With r2SCAN ΔSCF on r2SCAN+rVV10 geometries, we obtain for a Br atom (in AlBr; bonded to Al) of the adsorbed product of the step O-H* + O-AlBr2* → (O)2AlBr* + HBr (earlier: AlBr3 monomer binds at O-H and loses Br as HBr) on amorphous SiO2 with 4.1 OH per nm² (coverage 0.69 per nm²) (remark: not checked against measurements; one small patch, and a learned potential made the glass; the surface is metastable, as it has a lower form; the product may have lower forms) a Br 3d5/2 binding energy shift relative to Br bonded to Al in gas-phase AlBr₃ of -1.32 eV, a Br 3d5/2 CLS in the initial-state approximation, relative to Br bonded to Al in isolated AlBr₃ molecules of -0.84 eV and a screening contribution to the Br 3d5/2 binding energy shift with respect to Br bound to Al in gaseous AlBr₃ of -0.48 eV. With PBEsol ΔSCF on r2SCAN+rVV10 geometries, we obtain for a Br atom (bonded to 3 Mo of the surface; one of 3 alike) of reacted SiBr4 (split into BrSi (on Mo) and 3 × Br (on Mo)) on bare Mo(110) (coverage 0.89 per nm²) (remark: not checked against measurements; other products may be lower) a Br 3d5/2 binding energy shift relative to Br bonded to Si in gas-phase SiBr₄ (work function of the adsorbate-free surface added) of -2.07 eV.